Calculated properties

- HgSe (space group No. 217): r2SCAN+rVV10 calculated band gap 0.00 eV [measured: HgSe (F-43m): band gap = 0.0 eV (zero-gap material)]
- Hg₃ZnSe₃Te (space group No. 6): GGA-PBEsol volume 28.5 Å³ per atom
- Cu10Au2In3Bi (space group Pmmm): r²SCAN density 10.81 g/cm³, mean distance to the nearest neighbour 2.708 Å, lattice constant a 5.671 Å, lattice constant b 5.781 Å, lattice constant c 7.415 Å, mean distance from the Cu site to its 12 nearest neighbours 2.785 Å
- TaMoN₂ (space group No. 51): DFT-LDA (remark: doubtful: it includes the strain energy of another functional's geometry) formation energy -1.09 eV per atom
- InSH (space group No. 187), lattice fixed to that of ScSH: GGA-PBEsol density of states within about 0.2 eV of the Fermi level 0.293 states/eV per atom, mean Fermi velocity 5.553 10⁵ m/s, shear modulus (Hill average) 19.47 GPa, Young's modulus (Hill average) 56.43 GPa, elastic constant C11 208.0 GPa, elastic constant C12 185.6 GPa
- Co4AgIr (space group P4/mmm): SCAN calculated band gap 0.00 eV
- MnC₁₈N₅H₁₆O₄ (space group No. 2), uniaxial [001] strain of +1.5%: HSE calculated band gap 2.79 eV
- Zr₂CdAl (space group No. 123): SevenNet-l3i5 (machine-learned potential) shear modulus (Hill average) 31.58 GPa, Young's modulus (Hill average) 84.90 GPa, elastic constant C11 136.2 GPa, elastic constant C12 70.97 GPa, elastic constant C13 77.82 GPa, elastic constant C33 99.91 GPa
- Ag₂SbGaSe₄ (space group No. 40): GGA-PBEsol (remark: doubtful: it relaxed to a cell whose proportions differ from the given one's by over 8%) energy relative to the I-4 order 18.59 meV/atom
- Yb₃PbC (space group No. 221): GGA-PBEsol (remark: doubtful: two programs disagree under PBEsol) density of states within about 0.2 eV of the Fermi level 1.426 states/eV per atom
- Sb3Te4 (space group P63/m): HSE volume 34.4 Å³ per atom
- Ta2W3 (space group R-3m), -4.5% uniaxial strain along [0001]: HSE calculated band gap 0.00 eV